Calculations on Cu2InGaO4 (space group C2/m) (at 2.5 GPa) with mBJ yield a me* of 0.56 m₀.
With PBE+U, we obtain for ZnTa2O6 (space group P42/mnm) a me* of 0.94 m₀.
Calculations on Tl2ClBr (space group P4/mmm, #123) with PBE yield a me* of 0.35 m₀.
With PBE, we obtain for Cd3In2SiO8 (space group Cm, #8) ((100) plane strained biaxially by -1%) a me* of 0.17 m₀.
With PBE, we obtain for a 2D sheet of ZrPtS2Se2 (biaxial strain ε∥ = +0.8%) (remark: doubtful: the k-points may have missed a band edge, or a crossing of bands) a me* of 0.43 m₀.
With r2SCAN, we obtain for a 2D sheet of tin magnesium oxide (SnMgO2) (biaxial strain ε∥ = -1%) a me* of 0.67 m₀.
Calculations on HfZr2SiO8 (space group Pmm2, #25) with RPBE yield a me* of 0.41 m₀.
Calculations on antifluorite magnesium stannide with r2SCAN (remark: doubtful: the gap is so narrow that the bands may be inverted) yield a me* of 0.20 m₀. In experiments on Mg2Sn (Fm-3m), the electron mass is 0.37 m_e (antifluorite, density-of-states).
Calculations on Ge2As2Te5 (space group P-3m1, #164) (+1.6% biaxial strain parallel to (0001), zero out-of-plane strain) with rSCAN (remark: doubtful: the gap is so narrow that the bands may be inverted) yield a me* of 0.07 m₀.
Calculations on CsCdF2I (space group Pmmm, #47) (+1% biaxial strain parallel to (001), zero out-of-plane strain) with PBE yield a me* of 0.37 m₀.
Calculations on lithium silver fluoride (LiAgF4) (space group P21/c, #14) (at p = 5 GPa) with PBE+D3 (remark: doubtful) yield a me* of 5.01 m₀.
Calculations on WMoO4 (space group P-6m2) (-3% biaxial strain in the (0001) plane, other dimensions held) with LDA yield a me* of 0.64 m₀.
Calculations on BaPO2I (space group Cmcm, #63) with PBEsol yield a me* of 1.05 m₀.
Calculations on CsLiZnF4 (space group P4/mmm) (at 8 GPa) with PBE+D3 yield a me* of 0.53 m₀.
Calculations on Li2SiO3 (space group Cmc21) (-3.6% biaxial strain in the (001) plane, other dimensions held) with PBEsol yield a me* of 0.56 m₀.
With r2SCAN+rVV10, we obtain for SbFeO3 (space group R3m, #160) (+1.5% uniaxial deformation along [0001], cell otherwise fixed) a me* of 2.88 m₀.
Calculations on a 2D sheet of gallium(II) telluride with GLLB-SC yield a me* of 0.31 m₀.
With PBE+D3(BJ), we obtain for W2Mo2SSe7 (space group Cm, #8) (+1.5% biaxial strain parallel to (100), zero out-of-plane strain) (remark: doubtful) a me* of 0.55 m₀.
Calculations on a 2D sheet of Ge2SSe (biaxial strain ε∥ = +2%) with WC (remark: doubtful) yield a me* of 0.22 m₀.
With SCAN, we obtain for SrPbHf2O6 (space group P4/mmm) (remark: doubtful) a me* of 0.81 m₀.
Calculations on cadmium gallium tin oxide (Cd3Ga2SnO8) (space group Cm, #8) with PBE+D3(BJ) yield a me* of 0.16 m₀.
With PBE, we obtain for KRbSeBr6 (space group P42/mmc, #131) a me* of 0.41 m₀.
With PBE+D3(BJ), we obtain for zirconium tin sulfide (ZrSn4S10) (space group P-3m1, #164) a me* of 0.59 m₀.
With PBE+D3(BJ), we obtain for Sb2SSeI2 (space group Pmn21, #31) (sheared by +3.6% between the [100] and [001] axes) a me* of 0.33 m₀.
With PBEsol, we obtain for Li2TiGeO5 (space group P4/nmm) a me* of 2.40 m₀.
With PBE, we obtain for cesium lithium chromate (space group F-43m, #216) a me* of 3.52 m₀.
Calculations on Zn2SSe (space group P-4m2, #115) ((001) plane strained biaxially by +0.5%) with PBEsol yield a me* of 0.12 m₀.
With GFN1-xTB (tight binding), we obtain for HfTi3O8 (space group Cm) (remark: doubtful) a me* of 2.95 m₀.
Calculations on W4SSe7 (space group P3m1, #156) (uniaxial strain ∥ [11-20]: -3%) with LDA (remark: doubtful) yield a me* of 0.45 m₀.
Calculations on scandium indium nitride (Sc4InN5) (space group C2/m, #12) with PBEsol yield a me* of 0.41 m₀.
Calculations on Cd3ZnTe2Se2 (space group Amm2, #38) (uniaxial strain ∥ [001]: -3.6%) with r2SCAN yield a me* of 0.10 m₀.
With PBE, we obtain for a 2D sheet of InBCO a me* of 0.52 m₀.